{"formula": "otherwise H-covered Ge(001)-2×1", "case": "reaction H2O(g) → OH* + H* (dissociative adsorption; OH goes to the Sn atom and H to the Ge atom) at the two atoms of one dimer (bare Ge and bare Sn), 2.56 nm² cell", "xc": "r2SCAN+rVV10", "zero-point vibrational energy (ZPVE) correction to the barrier height, measured from the adsorbed state [eV]": -0.18, "zero-point energy correction to the transition-state energy relative to the separated reactants [eV]": -0.09, "zero-point vibrational energy (ZPVE) correction to the adsorption energy of the reactant before it reacts [eV]": 0.09, "ZPE(product) − ZPE(separated reactants) [eV]": -0.03}
{"formula": "4H-silicon carbide", "case": "Si–C defect pair (Si_C–C_i), 4H polytype, charge +1, spin 1/2, on the quasi-cubic site of C, about Cs symmetry, nucleus: Si with 4 C at 1.85 to 1.88 Å, 2.76 Å from the atom with the most spin, mean of 2 alike", "xc": "DFT-HSE06", "remark": "this charge is never the stable one; the isotropic part lacks core polarization", "isotropic ²⁹Si hyperfine parameter A_iso [MHz]": -89.7, "²⁹Si dipolar hyperfine coupling T (A∥ = a_iso + 2T) [MHz]": -8.57}
{"formula": "amorphous InGaZnO4 with an amorphous SiO2 overlayer", "case": "Ga atom (bonded to 4 O at 1.82 to 1.90 Å; 3.8 Å from the defect's centre; 2.8 Å into the amorphous InGaZnO4 from the interface) at interstitial O (charge 0; 6.2 Å into the amorphous InGaZnO4 from the interface) in a stack", "xc": "PBEsol ΔSCF on HSE06 geometries", "remark": "atoms' shifts narrowly missed their lab check; one small model of the interface; includes a wider rearrangement of the stack; atoms move off their sites", "Ga 2p chemical shift from the average binding energy in the bulk-like region of the amorphous InGaZnO4 in the absence of the defect [eV]": -0.03, "Ga 2p core-level shift in the initial-state approximation, relative to the average for atoms inside the amorphous InGaZnO4 in the absence of the defect [eV]": -0.05, "total minus initial-state Ga 2p BE shift, both measured from the mean line inside the amorphous InGaZnO4 with the defect absent [eV]": 0.02}
{"formula": "elementary step AlH3I* → AlH2I* + H* on the Al/Cu-terminated η2-CuAl(001) surface, with cell axes ordered b < c < a", "xc": "optB88-vdW//rev-vdW-DF2", "remark": "the same calculation in rev-vdW-DF2 missed its lab check", "energy barrier for the surface reaction from the adsorbed initial state [eV]": 0.73}
{"formula": "molybdenum", "sg": "Im-3m, #229", "case": "ordered alloy formed by replacing 1 out of every 16 Mo atoms with Cu, Mo15Cu cell in Pm-3m, no net charge, uniaxial-stress tension in [100], other stress components zero", "xc": "DFT-r2SCAN", "spacing of the Mo-Mo neighbours stretched most by the load at 11.2% strain in tension [Å]": 3.546, "spacing of the Mo-Mo neighbours stretched most by the load at 12.5% strain in tension [Å]": 3.592, "spacing of the Mo-Mo neighbours stretched most by the load at 13.8% strain in tension [Å]": 3.633, "spacing of the Mo-Mo neighbours stretched most by the load at 15% strain in tension [Å]": 3.670}
{"formula": "an N dangling bond (backed by three Ga) near the interface of HfO2 on GaN(0001)", "case": "1.1 Å into the GaN from interface 2, the N face, (000-1), of GaN against HfO2, total charge +1, reaction: N-H + H on an anion → bare N + H2", "xc": "HSE06 + transition-state theory with a kT/h prefactor", "remark": "one path at one site in one model; the bonds that change differ from those named; may include a change elsewhere in the stack; more than one step, with one saddle converged; a lower spin state wasn't relaxed; not checked against measurements", "log10 k_f (k_f in s⁻¹, ZPE-corrected) at 125 °C": -55.3, "log10 k_f (k_f in s⁻¹, ZPE-corrected) at 400 °C": -27.2}
{"formula": "TiSi", "sg": "Pnma", "case": "cleavage on the (100) plane, FeB-type structure, axes b < c < a, cut between atomic planes 0.96 Å apart, with Ti outermost on both sides", "xc": "DFT-r2SCAN", "remark": "r2SCAN probably overstates the clean faces' magnetism", "maximum local magnetic moment at a rigid opening of 1.9 Å [μB]": 0.61, "maximum local magnetic moment at a rigid opening of 2.6 Å [μB]": 0.77, "maximum local magnetic moment at a rigid opening of 3.6 Å [μB]": 0.84, "maximum atomic moment m_max in the large-separation limit of rigid cleavage [μB]": 0.82}
{"formula": "a-SiO2 (1 OH : 6 Si) with a single Ge interstitial", "case": "charge state 0, averaged over cells", "xc": "PBEsol on r2SCAN geometries", "remark": "not checked against measurements; the glass is a bond-switching model", "effective migration barrier over 10 Å, measured from the lowest site [eV]": 2.74}